First-principles data

crystal, symmetry, case, method, remark, result
Hf2Rh, Fd-3m, r2SCAN structure, DFT (PBEsol), -, ρ₀λ product (constant mean free path approximation) 21.8 ×10⁻¹⁶ Ω m²
reaction SiCl* + H* → HCl* + Si* on Si-terminated TiSi(210) (axes b < c < a), -, -, r2SCAN+rVV10//rev-vdW-DF2, "the same calculation in rev-vdW-DF2 missed its lab check; only an estimate, as no saddle converged", ΔE‡ from the separately adsorbed reactants 1.55 eV